DFT results

* Ir(111)-mediated conversion of Ir(acac)(CO)2* to Ir(CO)2* and acac*, acac: acetylacetonate: harmonic transition-state theory on RPBE//rev-vdW-DF2 (remark: a much lower path may exist; DFT didn't follow the whole path) log₁₀ of the forward rate constant kf (s⁻¹) at 200 °C -2.7, log₁₀ of the forward rate constant kf (s⁻¹) at 300 °C -0.1, log₁₀ of the forward rate constant kf (s⁻¹) at 400 °C 1.8, log10 of the reverse rate constant in s⁻¹ at 300 °C, per site at unit coverages 4.0, common logarithm of the reaction probability per molecule striking the surface from the gas at 300 °C -10.4